Simulation summary

Q: What does PBE0-D3(BJ)/SMD//B3LYP-D4 with 12 explicit outer waters give for the reaction [Al(C$_5$H$_7$O$_2$)(H$_2$O)$_4$]²⁺ + C$_5$H$_7$O$_2$⁻ ⇌ [Al(C$_5$H$_7$O$_2$)$_2$(H$_2$O)$_2$]⁺ + 2 H$_2$O in aqueous solution (ligand, in any protonation state: acetylacetonate) (remark: the same calculation in ωB97M-V/SMD missed its lab check; the method's mean absolute error on like measurements is 2.2 log units; a structure keeps a stray imaginary mode)?
A: The log10 of the binding constant at 25 °C is 8.8.